Calculations on an ordered monolayer of the thiol C18H38S (R-SH → RS* + ½ H2, R = octadecyl) on bare Al(111) surface (areal density 4.84 nm⁻², 1-molecule supercell) with BEEF-vdW on rev-vdW-DF2 geometries (remark: not checked against measurements) yield a bare-substrate work function of 4.32 eV. With rev-vdW-DF2, we obtain for an ordered monolayer of the alcohol C12H26O (R-OH → RO* + ½ H2, R = dodecyl) on bare Ir(111) surface (areal density 3.93 nm⁻², 1-molecule supercell) (remark: not checked against measurements) a bare-substrate work function of 5.78 eV.